According to DFT (r2SCAN), In<sub>3</sub>Ga<sub>3</sub>N<sub>4</sub>As<sub>2</sub> (P3m1) has a calculated band gap of 0.00 eV.
According to DFT (LDA), PbCr<sub>2</sub>SnO<sub>6</sub> (P4mm) (remark: doubtful: it includes the strain energy of another functional's geometry) has an energy of formation of -1.87 eV/atom.
According to DFT (r2SCAN), AgSn<sub>2</sub>Sb<sub>2</sub> (P-3m1) (at 2 GPa) has a calculated band gap of 0.00 eV.
According to DFT (r2SCAN), TlMnF3 (Pm-3m) (remark: not the ground state) has a volume of 15.2 Å³/atom.
According to HSEsol, Hf<sub>3</sub>Si<sub>3</sub>N<sub>8</sub> (P-6) has a calculated band gap of 3.39 eV.
According to DFT (r2SCAN), Sc<sub>2</sub>AlN<sub>3</sub> (I4/mmm) (remark: without LO-TO splitting) has a top optical phonon of 738 cm-1.
At the PET-OMAD-S+D3(BJ) (machine-learned potential) level, ordered In<sub>0.5</sub>Ga<sub>0.5</sub>S (P-6m2) (remark: without LO-TO splitting) shows a top optical phonon of 338 cm-1.
According to rev-vdW-DF2+U, Sc<sub>2</sub>NiFeO<sub>6</sub> (R3) has a density of states within about 0.2 eV of the Fermi level of 0.495 states/eV per atom, a spin polarisation near the Fermi level of 80.89 % and a largest spin moment on one atom of 3.956 μB.